Calculations on the step BH₃* + Cl* → BH₂* + HCl* on Rh(111) with a preadsorbed Cl coverage of 6.0 nm⁻² (slab area 1.01 × 10⁻¹⁴ cm² per cell) with r2SCAN+rVV10//rev-vdW-DF2 (remark: the same calculation in rev-vdW-DF2 missed its lab check on clean surfaces' barriers; the barrier may be too high, as the path starts above the reactants' lowest state; the layer rearranges into a higher form than its reference, and a lower one may exist; only an estimate, as no saddle converged; the slab's lower magnetic state isn't used; the clean surface's value is doubtful) yield an energy of the transition state less that on the clean surface, both relative to the gas of 0.90 eV.
With DFT (r2SCAN), we obtain for hydrogen displaced off-center from the silicon lattice site in orthorhombic TiSi in Pnma a relaxation volume (192-site supercell) of -3.6 Å³, a distance from the defect atom to the nearest Ti atom of 1.86 Å, a displacement of the H defect atom from the center of its site of 1.09 Å and a Bader charge of the H defect atom of -0.66 e.
Calculations on the electron-induced dipolar dissociation of gaseous CH₃Cl into H⁻ and CH₂Cl⁺ with B2GP-PLYP-D3(BJ)//ωB97X-D3(BJ) (remark: not checked against measurements) yield a thermochemical threshold energy at 0 K of 12.33 eV.
Calculations on a Cu-for-Si substitution in quartz (SiO₂) in P3₂21 (total magnetic moment 4 μB for q = +1 and 3 μB for q = 0) with DFT (r2SCAN) (remark: the same atoms are lower as another defect; one charge would lose its carrier to a band; from an extrapolated curve; such barriers missed their lab check, and real ones can be far lower) yield a classical capture barrier from the configuration-coordinate curves (hole capture at charge 0) of 0.16 eV and a Marcus capture barrier (hole capture at charge 0) of 0.17 eV.
With ωB97M-V without VV10//ωB97X-D3(BJ), we obtain for gaseous SiH(NsBu2) (name: (di-sec-butylamido)hydridosilicon) a dipole moment of 2.22 D.
Calculations on an O vacancy in amorphous InGaZnO4 of low density (5.24 g/cm³) (168-atom sample no. 3, Fermi level at the conduction band minimum, against ½O2) with HSE06 (relaxed in HSE06) (remark: a learned potential made the glass; not checked against measurements; corrected for the glass's own relaxation) yield a lowest formation energy plus long-range migration barrier (charge +2) of 3.79 eV.
With RPBE//r2SCAN+rVV10, we obtain for the reaction Cl* + H* → HCl(g) (recombinative desorption) at the two atoms of one dimer (Si-Cl and Si-H) on otherwise H-covered Si(001)-2×1, with one C atom just under the site (2.36 nm² cell) (remark: not checked against measurements) a reaction energy (to the separated products) of 2.49 eV, a reaction energy (to the adsorbed products, before desorption) of 2.43 eV and a desorption energy of the gaseous product of 0.06 eV.
Calculations on an O atom (bonded to 2 Ga and 1 Zn; 2.98 Å from the defect) at an O vacancy (charge 0; the missing O was bonded to 1 Ga and 2 Zn; nearest metals Ga at 1.4 Å, Zn at 1.6 Å, Zn at 2.2 Å, Ga at 3.1 Å and Ga at 3.5 Å) in amorphous Ga-Zn oxide (Ga:Zn = 1:1) with DFT (r2SCAN) (remark: not checked against measurements; a learned potential made the glass; with the core hole its sign may differ) yield an initial-state O 1s binding-energy shift (relative to its element's mean in the defect-free film) of -0.30 eV and an initial-state O 1s binding-energy shift (relative to the same atom without the defect) of -0.29 eV.
Calculations on CH₃CCH(a) → CH₃CC(a) + H(a) on the Mo(111) facet with harmonic transition-state theory on optB88-vdW//rev-vdW-DF2 (remark: the same calculation in rev-vdW-DF2 missed its lab check on barriers) yield a log10 of the forward rate constant in s⁻¹ (200 °C) of 8.3, a log10 of the forward rate constant in s⁻¹ (300 °C) of 9.2, a log10 of the forward rate constant in s⁻¹ (400 °C) of 9.8, a log10 of the backward rate constant in s⁻¹ (300 °C, per site at unit coverages) of 5.0 and a log10 of the reaction probability per collision from the gas (300 °C) of 0.0.
With PBEsol ΔSCF on r2SCAN geometries, we obtain for a W atom (bonded to 10 W at 2.64 to 3.25 Å and 1 Hf at 2.70 Å; in the electrode's outer plane) in a stack of W(110)/a-HfO₂/W(110) (remark: atoms' shifts narrowly missed their lab check; one small model of the interface; the stack has a lower, rebuilt form) a core-level W 4f7/2 binding energy (from the Fermi level, calibrated to one measured line) of 30.60 eV, a core-level W 4f binding-energy shift (relative to the mean line inside the electrode) of -0.54 eV, an initial-state part of the W 4f shift (relative to the mean line inside the electrode) of -0.47 eV and a final-state (screening) part of the W 4f shift (relative to the mean line inside the electrode) of -0.07 eV.
Calculations on a freestanding (100)-oriented Hf₀.₅Zr₀.₅O₂ thin film 6 cation layers thick, cut from the ferroelectric orthorhombic Pca2_1 phase (c as the polar axis, Hf layers alternating with Zr layers, each surface carrying 2 adsorbed HF per 26 Å²) with r2SCAN+rVV10 (remark: not checked against measurements) yield a change from the bulk in the spacing between cation layers 1 and 2 (counted from the polarization's positive face) of 0.3 %, a change from the bulk in the spacing between cation layers 2 and 3 (counted from the polarization's positive face) of 0.0 %, a change from the bulk in the spacing between cation layers 3 and 4 (counted from the polarization's positive face) of 0.0 %, a change from the bulk in the spacing between cation layers 4 and 5 (counted from the polarization's positive face) of 0.0 % and a change from the bulk in the spacing between cation layers 5 and 6 (counted from the polarization's positive face) of 0.5 %.
Calculations on a missing O atom at the (010) 180° domain wall of ferroelectric orthorhombic HfO₂ (space group Pca2₁) (locally Pbca boundary, tetragonal motif reversed, polar layers not offset, defect with charge +2 at (0.25, 0.75, 0.25) in the paraelectric parent cell, O site in 3-fold coordination, 106 Å² of boundary per defect, boundary motion via O ions crossing the metal-atom plane) with r2SCAN+rVV10 (remark: not checked against measurements) yield a barrier for the same area of wall without the defect of 1.570 eV.
With vdW-DF2, we obtain for AlCl₃ adsorbed on the clean β-Mo₂N(001) surface (intact molecule, surface coverage 0.69 nm^-2) (remark: the same calculation in r2SCAN+rVV10 missed its lab check; the surface is metastable, as it has a lower form) an adsorption energy (against half a free Al2Cl6 molecule) of -1.63 eV.
With scalar-relativistic PBE0, we obtain for the isolated neutral Pd–Hg diatomic system (lowest state found, referenced to the free atoms) (remark: not checked against measurements) an interaction energy (0.4 Å apart) of 8193.1 eV, an interaction energy (0.45 Å apart) of 5706.2 eV, an interaction energy (0.5 Å apart) of 4096.2 eV, an interaction energy (0.6 Å apart) of 2263.7 eV, an interaction energy (0.7 Å apart) of 1304.2 eV and an interaction energy (0.8 Å apart) of 767.0 eV.
Calculations on the reaction HN(CH3)2* → N(CH3)2* + H* on Ni/Si-terminated NiSi(111) with rev-vdW-DF2 yield a N-H distance in the transition state (breaking bond) of 1.52 Å, a magnitude of the transition state's imaginary frequency (rigid slab) of 1098 cm-1, a net Bader charge on the adsorbate in the transition state of -0.65 e and a zero-point correction to the forward barrier of -0.23 eV.
With transition-state theory on rev-vdW-DF2//r2SCAN+rVV10, we obtain for the reaction Si-H* + HfCl4 → Si-Cl* + HfHCl3 on (0001) surface of β-Si₃N₄ bearing 6.0 Si-H bonds and 6.0 NH groups per square nanometer (1.50 nm² periodic slab, gas held at 10 Pa) (remark: this method missed its lab check on sticking probabilities) a log10 of the net rate per site in s⁻¹, ignoring competing reactions (150 °C) of -14.0, a log10 of the net rate per site in s⁻¹, ignoring competing reactions (250 °C) of -11.5, a log10 of the net rate per site in s⁻¹, ignoring competing reactions (350 °C) of -9.9 and a log10 of the net rate per site in s⁻¹, ignoring competing reactions (450 °C) of -8.6.
Calculations on the transition state of the gas-phase ligand exchange TiCpCl3 + Al(CH3)3 → Ti(CH3)CpCl2 + Al(CH3)2Cl (S = 0 pathway, step 1 of 2) with ωB97X-D3(BJ) yield a magnitude of the imaginary frequency of 112 cm-1 and a total Hirshfeld charge on the first reactant's atoms of 0.20 e.
With transition-state theory on ωB97M-V//r2SCAN+rVV10, we obtain for the reaction Ru(EtCp)* + H2 → RuH* + EtCpH on hydroxylated monoclinic ZrO2(-111), with 4.5 bridging OH per nm², carrying the product of O-H* + Ru(EtCp)2 → O-Ru(EtCp)* + EtCpH (1.33 nm² periodic slab, gas held at 10 Pa) (remark: not checked against measurements; a lower path may exist; the precursor's own reaction is doubtful) a Arrhenius activation energy of the reaction from the adsorbed state (250 °C) of 1.53 eV, a log10 of the rate constant of the reaction from the adsorbed state in s⁻¹ (250 °C) of -1.8, a log10 of the reverse rate constant in s⁻¹ (250 °C) of 2.1 and a log10 of the forward rate per site in s⁻¹, ignoring the reverse reaction (250 °C) of -10.8.
Calculations on gaseous Al(NEtMe)2 (name: bis(ethylmethylamido)aluminium) with ωB97X-D3(BJ) yield a zero-point energy of 6.064 eV.
With r2SCAN+rVV10 on rescaled rev-vdW-DF2 geometries, we obtain for a single S_Si defect 6.1 Å beneath the Si-terminated CoSi₂(111) surface (remark: the same calculation in rev-vdW-DF2 missed its lab check on pure metals; the thin clean slab is slightly more stable with its upper planes slid) a substitution energy (S taken from gaseous H2S minus H2, Si returned to solid Si) of 0.96 eV.
With scalar-relativistic r2SCAN, we obtain for an isolated pair of neutral Li and Pt atoms (lowest electronic state found, spin-unrestricted) an expectation value of S² (0.125 Å apart) of 0.75, an expectation value of S² (0.15 Å apart) of 0.75, an expectation value of S² (0.2 Å apart) of 0.75, an expectation value of S² (0.25 Å apart) of 0.75, an expectation value of S² (0.3 Å apart) of 0.75 and an expectation value of S² (0.35 Å apart) of 0.75.
With transition-state theory on r2SCAN+rVV10, we obtain for the reaction SiH4(g) → SiH3* + H* (dissociative adsorption; SiH3 goes to the Si rest atom and H to the Si adatom) at an adatom and the nearest rest atom (bare Si and bare Si) on clean adatom-covered Si(111)-(2×2) surface (slab model with a 1.54 nm² lateral cell) (remark: this method missed its lab check on barriers) a log10 of the rate of crossing the barrier in s⁻¹ (from the gas at 1 Torr, per free site, 400 °C) of -0.3, a log10 of the rate of crossing the barrier in s⁻¹ (from the gas at 1 Torr, per free site, 600 °C) of 0.6, a log10 of the rate of crossing the barrier in s⁻¹ (from the gas at 1 Torr, per free site, 800 °C) of 1.3, a log10 of the rate of crossing the barrier in s⁻¹ (from the gas at 1 Torr, per free site, 1000 °C) of 1.7, a log10 of the rate constant of crossing the barrier in s⁻¹ (from the adsorbed state, 400 °C) of 6.1 and a log10 of the rate constant of crossing the barrier in s⁻¹ (from the adsorbed state, 600 °C) of 7.3.
With RPBE on rescaled r2SCAN geometries, we obtain for a self-supporting film (orientation (111), thickness 0.69 nm) of cubic Al in Fm3̄m (3 monolayers) (remark: this method missed its lab check on elements' work functions) a work function of 3.82 eV.
With r2SCAN+rVV10, we obtain for the etch step CH3Cl(g) → CH3 (on 1 O) + Cl (on 1 Ti) (CH3Cl breaking its C-Cl bond) on unmodified anatase TiO₂(001) (periodic surface cell, 1.28 nm² in area) a Cl-C distance at the transition state (a bond that the reaction breaks) of 2.22 Å and a lower bound on the transition state's imaginary frequency of 491 cm-1.